DFT results

r²SCAN gives ordered Sc0.5Ga0.25Al0.25N (space group P4/mmm, tetragonal) (+2.4% biaxial strain in the (001) plane, other dimensions held) a theoretical Eg^dir of 0.990 eV.